{"formula": "rhombohedral MgSnAs₂", "sg": "R3m", "xc": "SevenNet-0 (machine-learned potential)", "V/N [Å3/atom]": 29}